r2SCAN gives Cu2PdO4 in P-1 a mean atomic volume of 10.5 Å³ per atom.
r2SCAN predicts that Sr2H2Po in I4/mmm has a mean atomic volume of 23.6 Å³ per atom.
r2SCAN gives Y12Ni6Pb in Im-3 a mean atomic volume of 24.4 Å³ per atom.
r2SCAN predicts that MnFeAs4 in P2/m has a mean atomic volume of 16.6 Å³ per atom.
r2SCAN predicts that La2Th2O7 in P-4m2 has a mean atomic volume of 16.4 Å³ per atom.
r2SCAN predicts that Nb4FeC2 in Cmcm has a mean atomic volume of 13.5 Å³ per atom.
r2SCAN gives NiRhGe2 in Pmc2_1 a mean atomic volume of 14.2 Å³ per atom.
r2SCAN predicts that Rh2TaSi in Cmcm has a mean atomic volume of 14.4 Å³ per atom.
r2SCAN+rVV10 gives Rb4Pu3SnTe8 in R-3m a mean atomic volume of 38.3 Å³ per atom.
r2SCAN+U gives NiCo3(PO4)4 in Pm a mean atomic volume of 10.9 Å³ per atom.
r2SCAN predicts that La2TaIr3 in R-3m has a mean atomic volume of 20.1 Å³ per atom.
r2SCAN predicts that V2Rh5Si in Pbam has a mean atomic volume of 13.3 Å³ per atom.
r2SCAN+U predicts that Sr3BiFe2O9 in P-3m1 has a mean atomic volume of 12.7 Å³ per atom.
r2SCAN gives RhAs2 in Pnnm a mean atomic volume of 17.6 Å³ per atom.
r2SCAN+rVV10 gives Cs2Hf(BO3)2 in R-3m a mean atomic volume of 15.2 Å³ per atom.
r2SCAN gives Sr2Ir3CuSb4 in P-4m2 a mean atomic volume of 22.3 Å³ per atom.
r2SCAN predicts that Sc2IrAgC in P4/mmm has a mean atomic volume of 16.4 Å³ per atom.
r2SCAN gives LaAu7Ga5 in Imm2 a mean atomic volume of 18.3 Å³ per atom.
r2SCAN+rVV10 predicts that Sr2I3Br in C2/m has a mean atomic volume of 41.5 Å³ per atom.
r2SCAN+rVV10 predicts that Rb2AuVS4 in Fddd has a mean atomic volume of 27.0 Å³ per atom.
r2SCAN gives W3Al in Cmmm a mean atomic volume of 15.6 Å³ per atom.
r2SCAN predicts that YCu2Zn2 in P4/nmm has a mean atomic volume of 16.6 Å³ per atom.
r2SCAN+U+rVV10 gives TiICl2 in Amm2 a mean atomic volume of 30.2 Å³ per atom.
r2SCAN+U gives MgCoSn2V3(PO4)6 in P1 a mean atomic volume of 12.7 Å³ per atom.